Hf1 Nb2 O8 Ti1 (Pm, #6), Se_O (site 4 of 8), on 1 of 16 sublattice sites | SOGGA11 (remark: doubtful: it includes the strain energy of another functional's geometry) | substitution energy 3.58 eV
La3Co3Sb (P63/m), Ge substituting for Sb, 1 in 4 | r²SCAN+rVV10 (remark: doubtful: the cells may differ in a second way, such as a distortion that only some of them made, so their differences needn't come from the stated change) | substitution energy 0.93 eV
ZrCo3B2 (P6/mmm), C substituting for B, 1 in 12 | r²SCAN+SOC | substitution energy 1.15 eV
Al3 N7 Sc4 (Cm, #8), C_N (site 4 of 7), on 1 of 21 sublattice sites | SCAN+rVV10 (remark: doubtful: it includes the strain energy of another functional's geometry) | substitution energy 4.53 eV
Ca2 O4 Sn1 (Pbam, #55), H_O (5-fold site), on 1 of 32 sublattice sites | MS2 (remark: doubtful: it includes the strain energy of another functional's geometry) | substitution energy 5.43 eV
Ga3 In1 P3 Sb1 (Pmm2, #25), Ge_Sb, on 1 of 4 sublattice sites | hybrid DFT (HSE06) | substitution energy 0.34 eV
Ba1 H6 Ir1 Na1 (F4̄3m, #216), Mn_Ir, on 1 of 4 sublattice sites | MS0 (remark: doubtful: it includes the strain energy of another functional's geometry) | substitution energy 2.18 eV
Hf1 N3 Ti2 (P4/nmm, #129), C_N (next to 6 Ti), on 1 of 24 sublattice sites | OFR2 (remark: doubtful: it includes the strain energy of another functional's geometry) | substitution energy 1.55 eV
monoclinic Cu₂SiS₃, In_Si, on 1 of 6 sublattice sites | DFT (LDA) (remark: doubtful: it includes the strain energy of another functional's geometry) | substitution energy 0.69 eV
As1 Ga3 P1 Sb1 (Pm, #6), Si_Ga (site 6 of 6), on 1 of 12 sublattice sites | DFT (LDA) (remark: doubtful: it includes the strain energy of another functional's geometry) | substitution energy 1.10 eV
Al1 As4 Ga2 In1 (I4̄2m, #121), Ge_Ga, on 1 of 10 sublattice sites | DFT (r2SCAN) | substitution energy 1.65 eV
Cd5 Pb3 S6 Te2 (Cm, #8), Se_S (site 2 of 6), on 1 of 12 sublattice sites | DFT (r2SCAN) | substitution energy 0.16 eV
Ta3MoN4 (P2/m), C substituting for N (next to 1 Mo and 5 Ta), 1 in 16 | DFT-PBEsol | substitution energy 1.35 eV
A15 Nb₃In, vanadium replacing niobium, on 1 of 24 sublattice sites | r²SCAN+SOC (remark: doubtful: it includes the strain energy of another functional's geometry) | substitution energy 0.39 eV
Cu1 F6 Pd1 (R3̄, #148), Cd_Cu, on 1 of 4 sublattice sites | DFT (r2SCAN) | substitution energy -1.83 eV
SC16 GaAs (Pa3̄, #205), Se_As, on 1 of 16 sublattice sites | r²SCAN+D3(BJ)-ATM (remark: doubtful: it includes the strain energy of another functional's geometry) | substitution energy 0.19 eV